Computed values

formula; symmetry; case; functional; remark; Cd 3d XPS chemical shift vs. Cd on the Ga site (q = -1) [eV]
zinc-blende GaP; F-43m; cadmium-hydrogen pair (Cd_Ga–Hᵢ), charge 0, atom: Cd with 1 H at 1.99 Å and 3 P at 2.44 Å, part of the defect; PBEsol ΔSCF on r2SCAN geometries; "such values missed their lab check, which had only other elements; one k-point can split like atoms by about 0.3 eV"; 0.87